Simulation summary

KNaCdS2 (I-4m2, No. 119)
functional: PET-OMAD-S (machine-learned potential)
lowest q = 0 optical phonon frequency ν_opt (minus sign if imaginary): 36.21 1/cm